First-principles data

optB88-vdW on rev-vdW-DF2 geometries gives an ordered monolayer of the amine C4H11N (R-NH2 → RNH2*, R = butyl) on pristine (111) facet of Pd (grafting density 4.36 molecules/nm², 2 per simulation cell) (remark: this kind of calculation missed its lab check; r2SCAN+rVV10's magnetism here may be an artefact; such changes were mostly too negative; noisy by about 0.05 eV) a change in work function after coating (Δφ) of -2.91 eV.
DD-r²SCAN gives Mg(Ga)–O(P) in GaP (energetically preferred configuration in each charge state) (remark: not checked against measurements) a (0/−1) charge transition level above the VBM of 1.62 eV, a d(E_T − E_V)/dp, 0/-1 level of 35 meV/GPa and a ∂(E_CBM − ε(0/-1))/∂P of -53 meV/GPa.
r²SCAN+rVV10 gives InMe3 adsorbed on diamond(111), with one H on each top C atom (associative (non-dissociative) adsorption at 1.14 nm⁻²) a closest nonbonded contact between adsorbate In and surface H of 2.54 Å.
r²SCAN predicts that H_i in low-density a-InGaZnO4 (ρ = 5.24 g/cm³) (structure 3, 168 atoms per cell, E_F = E_C, μ = ½E(H2)) (remark: a learned potential made the glass; the activation energy is too high, to judge by measurements) has a formation plus migration energy for long-range diffusion, from the lowest-energy site, charge state +1 of -0.22 eV.
RPBE//r²SCAN+rVV10 predicts that the reaction SiH4(g) → SiH3* + H* (dissociative adsorption; SiH3 goes to the Ge atom and H to the B atom) at the two atoms of one dimer (bare Ge and bare B) on bare Ge(001)-2×1 surface (2.56 nm² surface cell) (remark: not checked against measurements) has an E_rxn (product vs. separated reactants) of -1.15 eV.
PBEsol on HSE06 geometries gives Sr(Zr)–V(O) in m-ZrO2 (charge +1, spin 1/2, on the O site with 3 Zr at a mean 2.09 Å, about C1 symmetry, nucleus: Zr with 7 O at 2.02 to 2.38 Å, 2.34 Å from the atom with the most spin) (remark: this charge is never the stable one; the isotropic part lacks core polarization) a ⁹¹Zr dipolar hyperfine term T (A∥ = a_iso + 2T) of -1.16 MHz.
r²SCAN gives cleavage along the (001) plane of Bi2O2Se [I4/mmm] (anti-ThCr2Si2-type structure, with a stepped cut in a cell of 3.89 × 7.79 Å) (remark: not checked against measurements; the clean faces are a reconstruction, which may need heat to form; may depend on the slab's thickness) an ideal work of separation to form two relaxed surfaces in the most favorable configuration found with r2SCAN of 0.904 J m-2.
r²SCAN+rVV10 gives an MFM capacitor of wurtzite-structure Al0.67Sc0.33N (0001) on Mo(110) and under Al(111), with the electrodes shorted (8 cation planes thick, ordered alloy with zigzag chains of the rarer cation, bcc Mo and fcc Al strained to fit the film, abrupt single-domain model, polarized away from the top interface, planes counted from the interface that the polarization points away from) (remark: not checked against measurements; an electrode reconstructed) a polar cation–anion offset (out of plane, cation plane no. 7) of 0.52 Å and a polar cation–anion offset (out of plane, cation plane no. 8) of 0.55 Å.